Computed values

## Zr2P2S (P-3m1, #164)
PBE results
formation enthalpy: -0.96 eV atom⁻¹